Computed values

Formula & Symmetry & Method & Shear sound speed (polycrystalline) [km/s] & θ_D^el [K] \\
\hline
Mg3CdH6F2 & Amm2 & SevenNet-0 (machine-learned potential) & 2.938 & 430.7 \\
Li₂SiGeO₅ & Cc, no. 9 & SevenNet-0+D3(BJ) (machine-learned potential) & 3.544 & 513.1 \\